Calculated properties

Crystal & System & Theory & Remark & Relative energy ΔE of the reactant complex (free gas + empty glass = 0) [eV] \\
\hline
a-La$_{2}$Si$_{2}$O$_{7}$ & reaction La-O + CH3OH → La-OCH3 + H-O of one molecule with one La-O bond, at one 2.74 Å bond picked as typical, with the attacked La bonded to 7 O, and the leaving O to 4 La at angles of 94°, 105° and 133° to the bond & rev-vdW-DF2 on r2SCAN+rVV10 geometries & not checked against measurements; a learned potential made the glass; other bonds change too; the search is unsure in glasses with a metal & 1.60 \\
densified vitreous SiO$_{2}$ & reaction Si-O + NH3 → Si-NH2 + H-O of one molecule with one Si-O bond, at one 1.64 Å bond picked for a low transition state, with the attacked Si bonded to 4 O, and the leaving O to 2 Si at an angle of 122° to the bond & rev-vdW-DF2 on r2SCAN+rVV10 geometries & not checked against measurements; the glass is a bond-switching model & -0.33 \\